DFT results

The (110) surface of CaMnSi2O6 (C2/c) was studied in r2SCAN+U, where its ionization potential equals 5.93 eV.
Within r2SCAN+rVV10, a (100)-oriented surface of defect chalcopyrite CdAl2Te4 (I-4, no. 82) is found to have an ionization potential of 5.61 eV.
Within r2SCAN+rVV10, a (102)-oriented surface of ordered Cd0.75Zn0.25Te (I-42m, no. 121) is found to have an ionization potential of 5.49 eV.
Within r²SCAN, a (1-10)-oriented surface of α-PbBiVO5 is found to have an ionization potential of 5.33 eV.
A (001)-oriented surface of orthorhombic perovskite CaHfO3 was studied in r²SCAN, where its ionization potential equals 6.13 eV.
A (10-1)-oriented surface of Ti9GeO20 (C2/m, no. 12) was studied in r²SCAN, where its ionization potential equals 7.74 eV.
A (001)-oriented surface of Hg2CdZnS4 (I-42m, no. 121) was studied in r2SCAN+rVV10, where its ionization potential equals 5.88 eV.
Within r2SCAN+rVV10, the (0001) surface of Bi2Te2Se (R-3m) is found to have an ionization potential of 5.43 eV.